Calculated properties

1. (110)-oriented Ca<sub>3</sub>In<sub>2</sub>P<sub>4</sub> surface [Pnnm, No. 58], top layer P, then In, Ca and P, from the bulk band edges: r²SCAN E<sub>vac</sub> − E<sub>VBM</sub> 4.55 eV